Calculated properties

[r2SCAN, from the optical spectrum] Ca2Al3Ge (R-3m, no. 166): plasma energy of the free electrons = 4.91 eV
[DFT (r2SCAN)] V3MoO6 (R3, no. 146): largest atomic moment = 1.49 μB, magnetisation = 0.00 T
[DFT (r2SCAN)] ScHf3Co8 (R3m), (10-11) surface: surface energy = 2.4 J/m2
[r2SCAN+rVV10] ZrMnSi(210) (Pnma, no. 62): surface energy = 2.1 J/m2
[r2SCAN+U] nickel(II) tellurite (Pnma, no. 62): free path beyond which half of the heat is carried at 300 K by the Boltzmann equation in r2SCAN+U = 27.8 nm, share of the heat-carrying phonons' scattering that is by four-phonon collisions at 300 K by the Boltzmann equation in r2SCAN+U = 4.7 %, rise in the lattice thermal conductivity in r2SCAN+U at 300 K with one isotope of each element = 1.1 %
[r2SCAN with independent particles and HSE06's gap, at long wavelengths] InGa2AlO6 (Pna21, no. 33): long-wave birefringence by independent particles = 0.007, long-wave refractive index by independent particles = 1.85
[DFT (r2SCAN)] Sc5NCl8(201) (C2/m, no. 12): surface energy = 0.2 J/m2
[DFT (r2SCAN)] scheelite-type strontium molybdate(VI) (I41/a, no. 88): density = 4.68 g/cm³, energy above competing phases = -254 meV/atom, cohesive energy = 5.89 eV/atom; vs expt.: density 4.662 g/cm³ (298 K)
[DFT (r2SCAN)] B3 beryllium telluride: lattice thermal conductivity along a at 300 K by the Boltzmann equation in r2SCAN = 77.28 W/(m K), lattice thermal conductivity along b at 300 K by the Boltzmann equation in r2SCAN = 77.28 W/(m K), lattice thermal conductivity along c at 300 K by the Boltzmann equation in r2SCAN = 77.28 W/(m K), free path beyond which half of the heat is carried at 300 K by the Boltzmann equation in r2SCAN = 161.2 nm, mean lattice thermal conductivity with one isotope of each element at 300 K by the Boltzmann equation in r2SCAN = 152.26 W/(m K), share of the heat-carrying phonons' scattering that is by four-phonon collisions at 300 K by the Boltzmann equation in r2SCAN = 10.1 %
[DFT (r2SCAN)] Zr3S4 (Cmmm), (111) surface: surface energy = 0.8 J/m2
[QSGW] SrCaPb (Pnma, no. 62): theoretical band gap = 0.7 eV
[derived from AMSET without the carriers' screening of phonons (r2SCAN's bands fitted to HSE06's, with spin-orbit coupling), and from the phonons' Boltzmann equation (r2SCAN+rVV10)] Zn5Se4S (R3m): peak figure of merit with holes at 600 K for the lattice scaled from 300 K = 0.052
[DFT (r2SCAN)] MgZn3S4 (P-43m, no. 215): lattice thermal conductivity along a at 300 K by the Boltzmann equation in r2SCAN = 18.99 W/(m K), lattice thermal conductivity along b at 300 K by the Boltzmann equation in r2SCAN = 18.99 W/(m K), lattice thermal conductivity along c at 300 K by the Boltzmann equation in r2SCAN = 18.99 W/(m K), free path beyond which half of the heat is carried at 300 K by the Boltzmann equation in r2SCAN = 280.3 nm, mean lattice thermal conductivity with one isotope of each element at 300 K by the Boltzmann equation in r2SCAN = 19.70 W/(m K), share of the heat-carrying phonons' scattering that is by four-phonon collisions at 300 K by the Boltzmann equation in r2SCAN = 11.6 %
[DFT (r2SCAN)] FeSiB (C2/m, no. 12): density = 5.25 g/cm³, energy above competing phases = 58 meV/atom, cohesive energy = 5.35 eV/atom, states at Fermi level = 0.09 per eV per atom
[DFT (r2SCAN)] Y3Ru (Pnma, no. 62): volume = 27 Å³/atom
[phonons alone in PBEsol, at 300 K] La4As3S (Cmmm, no. 65): mean free path of electrons at 300 K = 12.0 nm
[DFT (r2SCAN)] Pa2Co6B(331) (Fm-3m, no. 225): surface energy = 2.2 J/m2
[DFT (r2SCAN)] Lu3SeS2 (P-3m1): volume = 20 Å³/atom
[DFT (r2SCAN)] Ir3Sn7 (Im-3m, no. 229): bulk modulus = 129 GPa
[r2SCAN with independent particles and HSE06's gap, where absorption reaches 1 per μm] lithium ditungstate (P-1, no. 2), gap: HSE06, wavelength: 589, thickness: 500 (remark: by direct transitions alone, 0.10 eV above the indirect gap): photon energy at which absorption reaches 1 per μm = 5.24 eV
[DFT (r2SCAN)] Ag2CdGeTe2S2 (C2): bulk modulus = 47 GPa
[HSE06 with spin-orbit coupling] YSb3S6 (P21/m, no. 11): theoretical band gap = 1.5 eV
[r2SCAN+rVV10] In4As3P (Pmm2): net magnetic moment = 0.0 μB/atom
[Boltzmann equation in r2SCAN+U] ZnNi4O5 (C2/m), temperature: 300, grain: 1 (remark: without scattering by spins): mean lattice thermal conductivity at 300 K by the Boltzmann equation in r2SCAN+U = 19.39 W/(m K), lattice thermal conductivity in its worst direction at 300 K by the Boltzmann equation in r2SCAN+U = 15.23 W/(m K), ratio of the best direction's lattice thermal conductivity to the worst's at 300 K by the Boltzmann equation in r2SCAN+U = 1.50, mean lattice thermal conductivity in grains of 1 nm at 300 K by the Boltzmann equation in r2SCAN+U = 1.82 W/(m K)